Computed values

At the HSE06 ΔSCF on r2SCAN geometries level, a Ga atom (neighbours O at 1.85, 1.85 and 1.87 Å; H at 1.61 Å; nearest metal Zn at 2.93 Å; 1.61 Å from the defect) at an O vacancy holding one H (charge -1; as H on metal; the missing O was bonded to 1 Ga and 2 Zn; nearest metals Ga at 1.7 Å, Zn at 1.9 Å, Zn at 2.1 Å, Ga at 3.2 Å and Ga at 3.6 Å) in amorphous InGaZnO4 (remark: not checked against measurements; a learned potential made the glass; it may ionize in a larger cell; metals trap two of the electrons, and in HSE06 such forms are almost never as stable as charge +1; without the cell's charged background, about 0.2 eV higher per unit of positive charge) shows a Ga 2p binding energy relative to the average for gallium in the defect-free film of -0.01 eV.